DFT results

HSE06 predicts that scheelite-type SrMoO₄ has an E_f of -2.6 eV/atom. Experimentally, SrMoO4 (I41/a) has a formation enthalpy of -1559 kJ/mol, or -2.693 eV/atom (tetragonal).
HSE06 gives an inverse perovskite Ba₃GeO(001) slab (space group Pnma, No. 62) (14.9 Å film) an ionization potential (IP) of 1.7 eV.
r2SCAN+D3(BJ) gives GeSeS (space group Pc, No. 7) a conduction-band effective mass of 0.63 m_e.
HSE12s predicts that a thin film exposing the (100) face of ZrAu₂ (about 7 Å thick, with Ag for the outermost Au) has an electron work function of 3.7 eV.
r2SCAN+rVV10 gives a PdNi₂InSb(112̄0) slab (space group P3m1, No. 156) (8.4 Å film) an electronic density of states near the Fermi level (within about 0.2 eV) of 0.567 states/eV per atom.
HSE06 gives a Sr₃MnN₃(0001) slab (space group P6₃/m, No. 176) (5.2 Å film) a magnetic moment per atom of 0.1 μB per atom.
r2SCAN+rVV10 gives Ta₄SeS₁₁ (space group Pm, No. 6) an absorption edge at α = 10 μm⁻¹ of 1.486 eV, a reflectance (589 nm) of 40.71 %, a n at 589 nm of 4.288, an Im(ñ) at 589 nm of 0.984, a n at 193 nm of 1.992 and an Im(ñ) at 193 nm of 2.316.
r2SCAN predicts that a sheet of 1T-HfTe2 (space group P-3m1) (1 layer) has an electron work function of 4.8 eV.
r2SCAN predicts that a Co₂NiGa₃(101̄0) slab (space group P3̄m1, No. 164) (10.5 Å film) has a calculated Eg of 0.0 eV.
mBEEF gives CaS2C2O6F6 (space group R-3) a conduction-band effective mass of 0.82 m_e.
HSE12 predicts that the (11-20) surface of HfTi3C2N2 (space group R3m) (7.7 Å film) has a calculated Eg of 0.0 eV.
SCAN0 predicts that NaLaSe₂ (space group R3̄m, No. 166) has a calculated widest DOS gap near the Fermi level EF of 4.029 eV and a calculated HOMO-LUMO gap of 4.029 eV.
N12 gives YZnSn (space group P6₃/mmc, No. 194) an electronic density of states near the Fermi level (within about 0.4 eV) of 0.230 states/eV per atom.
vdW-DF3-opt1 gives a neutral Al antisite on the Ni site (AlNi) (next to 8 Al, 1 Ni and 5 Rh) in RhNiAl₂ (space group P4/mmm, No. 123) (24-atom cell) (remark: doubtful: the average over energy may be far from the value at the Fermi level itself, and can even change the other way) an electronic density of states near the Fermi level (within about 0.4 eV) of 0.463 states/eV per atom.
optPBE-vdW gives the (0001) surface of Ca4Ag2Ga (space group R-3m) (8.3 Å film) an electronic density of states near the Fermi level (within about 0.2 eV) of 0.711 states/eV per atom.
r2SCAN gives a Fe₃Al₂(010) slab (space group Fdd2, No. 43) (12.3 Å film) (remark: doubtful: the cells may differ in a second way, such as a distortion that only some of them made, so their differences needn't come from the stated change) a magnetic moment per atom of 1.4 μB per atom.